First-principles data

loss of fluorine from Al(CH₃CH(CH₂)CH₃)3F* to form Al(CH₃CH(CH₂)CH₃)3* and F* on aluminum-terminated Al₃Ti(110); RPBE//rev-vdW-DF2 (remark: only an estimate, as no saddle converged); activation barrier from the adsorbed reactant: 0.67 eV
reaction Al(acac)* → Al* + acac* on Al-terminated RuAl(100), acac: acetylacetonate; rev-vdW-DF2 (remark: this method missed its lab check); activation barrier from the adsorbed reactant: 1.29 eV
CH₃NCH₂_ad → CH₃NCH_ad + H_ad on IrSi (011) (Si-terminated, axes b < a < c); RPBE//rev-vdW-DF2; activation barrier from the adsorbed reactant: 0.38 eV; energy of the transition state relative to the gas-phase reactant: -0.46 eV
the reaction Rh(C2H4)2(Cp)* → Rh(cyclo[CCHCHCHCH])(C2H4)2* + H* on Rh(111); RPBE//rev-vdW-DF2 (remark: the reactant is unbound in this method, so this means little); activation barrier from the adsorbed reactant: 0.58 eV
SiN* + * → N* + Si* on Al-terminated θ-CuAl₂(001), with * a surface site; optB88-vdW//rev-vdW-DF2 (remark: the same calculation in rev-vdW-DF2 missed its lab check; the saddle has no imaginary mode on a rigid slab); activation barrier from the adsorbed reactant: 0.47 eV
the reaction cyclo[C(C(CH3)2)CHCHC(CH2)CHCH]* → cyclo[C(C(CH2)(CH3))CHCHC(CH2)CHCH]* + H* on Ru(0001); RPBE//rev-vdW-DF2; activation barrier from the adsorbed reactant: 0.58 eV; energy of the transition state relative to the gas-phase reactant: -0.96 eV
*CHOH → *CH + *OH on the Si-terminated (111) facet of NiSi₂; RPBE//rev-vdW-DF2; activation barrier from the adsorbed reactant: 0.78 eV
dissociation of adsorbed SiClF₃ into SiF₃* and Cl* on Si-terminated t-WSi₂(112) (tetragonal); RPBE//rev-vdW-DF2 (remark: the reactant is unbound in this method, so this means little); activation barrier from the adsorbed reactant: 0.69 eV